Simulation summary

alpha-quartz-type gallium(III) arsenate (P3_121, #152), +1.6% isotropic strain within the (10-10) plane
functional: PET-MAD-S 1.6 (machine-learned potential)
E_strained − E_unstrained: 1.681 meV atom⁻¹
mean biaxial stress (tension positive): 1.240 GPa

HfTi3Si8 (Amm2, #38), +4.5% [100]/[010] shear strain
functional: PET-OMAD-S (machine-learned potential)
E_strained − E_unstrained: 11.30 meV atom⁻¹
tangential stress: 5.597 GPa

trisodium antimonide (Na3Sb) (Pmm2, #25), +1.6% [010] uniaxial strain
functional: r2SCAN
E_strained − E_unstrained: 1.407 meV atom⁻¹
uniaxial tensile stress (negative in compression): 0.768 GPa

YInAlN3 (P2_1, #4), +1.2% [100]/[010] shear strain
functional: MACE-MPA-0 (machine-learned potential)
E_strained − E_unstrained: 0.404 meV atom⁻¹
tangential stress: 0.742 GPa

In4TeSe2S (P3m1, #156), -1.2% [1-100] uniaxial strain
functional: SevenNet-l3i5+D3(BJ) (machine-learned potential)
E_strained − E_unstrained: 0.518 meV atom⁻¹
uniaxial tensile stress (negative in compression): -0.452 GPa

Rb2Ni3S4 (Fmmm), -1.5% uniaxial strain along [010]
functional: PBEsol
E_strained − E_unstrained: 0.972 meV atom⁻¹
uniaxial tensile stress (negative in compression): -0.933 GPa

KBiZr2O6 (C2/m), +1.5% biaxial strain in the (010) plane
functional: r2SCAN
E_strained − E_unstrained: 4.118 meV atom⁻¹
mean biaxial stress (tension positive): 2.416 GPa

ZrTiN2 (R-3m, #166), +1.5% isotropic strain within the (0001) plane
functional: PET-OMAD-S (machine-learned potential)
E_strained − E_unstrained: 5.720 meV atom⁻¹
mean biaxial stress (tension positive): 5.732 GPa

Mo2Se3Te (P3m1, #156), -1% isotropic strain within the (0001) plane
functional: MACE-MPA-0+D3(BJ) (machine-learned potential)
E_strained − E_unstrained: 2.163 meV atom⁻¹
mean biaxial stress (tension positive): -1.665 GPa

SnGe (Pmna, #53), +1% (001) biaxial strain, out-of-plane dimension fixed
functional: GFN1-xTB (tight binding)
E_strained − E_unstrained: 2.393 meV atom⁻¹
mean biaxial stress (tension positive): 1.289 GPa

WSnS4 (Imma, #74), +0.5% [010] uniaxial strain
functional: PET-OMat-S (machine-learned potential)
E_strained − E_unstrained: 0.086 meV atom⁻¹
uniaxial tensile stress (negative in compression): 0.264 GPa

CuPt7 (Fm-3m, #225), -0.5% [110] uniaxial strain
functional: PET-OMAD-S (machine-learned potential)
E_strained − E_unstrained: 0.219 meV atom⁻¹
uniaxial tensile stress (negative in compression): -1.016 GPa

TaWMoP3 (Amm2, #38), +2.4% [100] uniaxial strain
functional: PET-MAD-S 1.6 (machine-learned potential)
E_strained − E_unstrained: 9.274 meV atom⁻¹
uniaxial tensile stress (negative in compression): 8.590 GPa

MoReS4, nanosheet, ε_biax = +0.8% in plane
functional: PBE
E_strained − E_unstrained: 1.118 meV atom⁻¹
average in-plane stress σ2D (+ tensile, − compressive): 0.700 N/m

Hf5CN4 (R-3m, #166), -3.6% isotropic strain within the (0001) plane
functional: PET-OMAD-S (machine-learned potential)
E_strained − E_unstrained: 43.93 meV atom⁻¹
mean biaxial stress (tension positive): -17.03 GPa

Sc3AlN4 (Pm, #6), -3% isotropic strain within the (010) plane
functional: revPBE
remark: doubtful: it includes the strain energy of another functional's geometry
E_strained − E_unstrained: 15.54 meV atom⁻¹